Calculated properties

With HSE06 (partly with r2SCAN force constants) + T-matrix and Boltzmann transport, we obtain for La on C's site in 4H-SiC (P63mc) (4H polytype, hexagonal (h) C site, charge -1, La relaxed off the site, no free-carrier scattering, 1e20 defects/cm³) (remark: the same calculation in r2SCAN missed its lab check on dopants that give free carriers; from a small supercell, whose images affect the defect strongly) a mean phonon-defect scattering rate from the mass change alone (2 THz) of 2.0 ns⁻¹, a mean phonon-defect scattering rate from the mass change alone (3 THz) of 18 ns⁻¹, a mean phonon-defect scattering rate from the mass change alone (4 THz) of 170 ns⁻¹, a mean phonon-defect scattering rate from the mass change alone (6 THz) of 220 ns⁻¹, a mean phonon-defect scattering rate from the mass change alone (8 THz) of 73 ns⁻¹ and a mean phonon-defect scattering rate from the mass change alone (12 THz) of 77 ns⁻¹.